Calculated properties

1. C (Fd-3m), Be_C-Be_C complex, charge +1, spin 1/2, about Cs symmetry, nucleus: C with 4 C at 1.54 Å, 2.45 Å from the atom with the most spin, mean of 2 alike: PBEsol on HSE06 geometries isotropic ¹³C hyperfine coupling constant 10.6 MHz, axial component b of the carbon-13 hyperfine tensor (A∥ = a + 2b) 3.82 MHz, site spin magnetisation (Voronoi-cell integration) 0.026 electrons
2. 3C-SiC (F-43m), Ir on Si's site, 3C polytype, charge 0, spin 1/2, about Cs symmetry, nucleus: C with 4 Si at 1.88 to 1.89 Å, 4.77 Å from the atom with the most spin, mean of 2 alike, the 2nd highest in isotropic coupling's size of 4 such: hybrid DFT (HSE06) (remark: probably depends on the cell's size) isotropic ¹³C hyperfine coupling constant 14.1 MHz, axial component b of the carbon-13 hyperfine tensor (A∥ = a + 2b) 0.89 MHz, site spin magnetisation (Voronoi-cell integration) 0.010 electrons, PAW-sphere s spin population of the atom 0.002 electrons, PAW-sphere p spin population of the atom 0.004 electrons